First-principles data

Q: What does PBEsol give for aluminium nitride (Fm-3m)?
A: The energy relative to the wurtzite structure is 103.6 meV/atom.